DFT results

According to r²SCAN+SOC, the (110) surface of Mg3IrAu2 [P4/mmm] (11.0 Å film) has a density of states within about 0.2 eV of the Fermi energy of 0.414 states/eV per atom.
At the HSE12 level, the (110) Ga<sub>2</sub>AgSc<sub>8</sub> surface [C2/m] (8.9 Å thick) shows a density of states within about 0.2 eV of the Fermi energy of 0.573 states/eV per atom.
According to r²SCAN, ZnPtSr [P4/nmm] has a density of states within about 0.2 eV of the Fermi energy of 0.284 states/eV per atom.
At the HSE12 level, a (100) film of PtB (about 8 Å thick) shows a density of states within about 0.2 eV of the Fermi energy of 0.384 states/eV per atom.
At the HSE06 level, FeSc<sub>3</sub>C<sub>4</sub> [Immm] shows a density of states within about 0.2 eV of the Fermi energy of 0.166 states/eV per atom, a spin polarisation in the vicinity of the Fermi level of 2.31 % and a largest on-site spin moment of 2.604 Bohr magnetons.
At the r²SCAN level, the (001) Sn<sub>6</sub>Ni<sub>4</sub>Ca surface [I-42m] (14.0 Å thick) shows a density of states within about 0.2 eV of the Fermi energy of 0.439 states/eV per atom.
According to LDA, the (100) Sc<sub>3</sub>SeS<sub>2</sub> surface [Immm] (3.7 Å thick) has a density of states within about 0.2 eV of the Fermi energy of 0.705 states/eV per atom.
According to r²SCAN, a (001)-cut slab of Co<sub>2</sub>Mo (film thickness ca. 8 Å, {0001} surface in the underlying hexagonal setting) has a density of states within about 0.2 eV of the Fermi energy of 0.960 states/eV per atom, a spin polarisation in the vicinity of the Fermi level of -9.07 % and a largest on-site spin moment of 1.554 Bohr magnetons.